DFT results

1. Ca2MgTeS2 [C2/c]: DFT-HSE06 compression modulus 53 GPa
2. Li5PS [P4/mmm]: SevenNet-l3i5 (machine-learned potential) compression modulus 51 GPa
3. MoW2Mn6Pt3 [C2/m]: MACE-MPA-0 (machine-learned potential) compression modulus 179 GPa
4. RbClF [I4/mmm]: PET-MAD-S 1.6 (machine-learned potential) compression modulus 23 GPa
5. RbK2Cu3As2 [R-3m]: MACE-MPA-0 (machine-learned potential) compression modulus 22 GPa
6. Na3In2GaO6 [C2/m]: SevenNet-l3i5 (machine-learned potential) compression modulus 95 GPa
7. IrCu2Al [F-43m]: MACE-MPA-0 (machine-learned potential) compression modulus 179 GPa
8. Zr3TaN [Pm-3m]: DFT-r2SCAN compression modulus 162 GPa
9. ordered Sc0.5In0.5YN2 [C2/m]: DFT-PBEsol compression modulus 179 GPa
10. VCu7 [Fm-3m]: DFT-PBEsol compression modulus 159 GPa
11. MnV4W [F-43m]: DFT-PBEsol compression modulus 201 GPa
12. Mg3Sc4Ti [P4/mmm]: PET-OMat-S (machine-learned potential) compression modulus 50 GPa